Calculated properties

tetragonal Fe$_4$CoAs$_4$ [I4/m, tetragonal] | GGA-PBEsol | calculated band gap 0.0 eV
InAlS2 [Pnma] | HSE06 hybrid DFT | calculated band gap 1.4 eV
monoclinic Ti$_4$B$_2$SnPb [P2/m, monoclinic], at the lattice parameters of Ti$_4$C$_2$SnPb | HSE06 hybrid DFT | calculated band gap 0.0 eV
TiMo3 [R-3m], +1.5% biaxial strain in the (11-20) plane | GGA-PBEsol | calculated band gap 0.0 eV
rhombohedral C$_5$As$_4$ [R3c, rhombohedral] | rev-vdW-DF2 | calculated band gap 1.4 eV
Ba3GeAlSn2 [Imm2], -4.5% uniaxial strain along [100], other dimensions held | HISS | calculated band gap 0.0 eV
trigonal PtAg$_2$CuAl$_4$ [P3m1, trigonal] | GGA-PBEsol | calculated band gap 0.0 eV
PuCo2Si2 [Fmmm], +2.25% uniaxial strain along [100] | WC | calculated band gap 0.0 eV
MgCoGa [P4/nmm] | HSE06 hybrid DFT | calculated band gap 0.0 eV
trigonal CoPtPd$_2$Si$_5$ [P3m1, trigonal], ε_[0001] = +3%, uniaxial | r2SCAN meta-GGA | calculated band gap 0.0 eV
monoclinic Ca$_4$Zn$_2$N$_2$AsP [Pm, monoclinic], at the lattice parameters of Sr$_4$Zn$_2$N$_2$AsP | GGA-PBEsol | calculated band gap 0.6 eV
orthorhombic SrLaVO$_4$ [Cmmm, orthorhombic] | HISS (remark: doubtful: the cells may be in different spin or electronic states, so their differences needn't come from the stated change) | calculated band gap 3.0 eV
triclinic C$_{14}$H$_{12}$N$_2$O$_4$ [P$\bar{1}$, triclinic], biaxially strained by +0.8% in the (001) plane | rVV10 | calculated band gap 2.7 eV
IrAuS4 [P2/m] | HSE06 hybrid DFT | calculated band gap 1.1 eV
NiPt5 [P4/mmm] | BEEF-vdW | calculated band gap 0.0 eV
Ni2CuIn2 [P-3m1], +3% biaxial strain in the (0001) plane | optB88-vdW | calculated band gap 0.0 eV
cubic WCo$_7$ [Fm$\bar{3}$m, cubic], biaxially strained by +1% in the (001) plane | v2-sregTM | calculated band gap 0.0 eV
Cr5Se4 [I4/m] | DFT-LDA | calculated band gap 0.0 eV
monoclinic AgGe$_2$As$_3$ [Cc, monoclinic] | TASK | calculated band gap 0.0 eV
trigonal Ba$_2$PbMnO$_6$ [P$\bar{3}$m1, trigonal], ↑↑ spin arrangement | GW (G0W0 from r2SCAN) | calculated band gap 2.6 eV
tetragonal Nb$_6$MoPd [I4/mmm, tetragonal], biaxially strained by -1.5% in the (110) plane | r2SCAN meta-GGA | calculated band gap 0.0 eV
rhombohedral Al$_5$Ga$_2$P$_6$As [R3m, rhombohedral], P = 2 GPa | r2SCAN+rVV10 | calculated band gap 1.5 eV
monoclinic Sb$_7$O$_5$F$_{11}$ [C2, monoclinic] | CAM-B3LYP | calculated band gap 7.8 eV
Zn2Si2PSb2As [C2], +4.5% biaxial strain in the (001) plane, other dimensions held | HSE06 hybrid DFT | calculated band gap 0.7 eV
orthorhombic Pd$_3$ZnO$_6$ [Cmmm, orthorhombic], ε_[010] = -1.5%, uniaxial | HSE06 hybrid DFT | calculated band gap 1.2 eV
orthorhombic ordered Cd$_{0.5}$Zn$_{0.5}$PbO$_2$ [Imm2, orthorhombic], P = 7.5 GPa | DFT-LDA | calculated band gap 0.7 eV
Al7P4Sb3 [R3m] | GGA-PBEsol (remark: doubtful: the gap is so narrow that the bands may be crossed or inverted) | calculated band gap 0.1 eV
tetragonal YHg$_2$Ga$_2$ [I4/mmm, tetragonal] | AM05 | calculated band gap 0.0 eV
tetragonal Cu$_2$CdGeTe$_4$ [I$\bar{4}$, tetragonal], biaxially strained by -1.5% in the (001) plane | HSEsol | calculated band gap 0.4 eV
tetragonal Zr$_3$Cr$_2$C$_2$N$_3$ [I4mm, tetragonal] | M06-SX | calculated band gap 0.0 eV
monoclinic Ru$_7$In$_3$ [C2/m, monoclinic] | HSE06 hybrid DFT | calculated band gap 0.0 eV
Hg3Zn3Se5Te [P3m1] | HSE06 hybrid DFT | calculated band gap 0.6 eV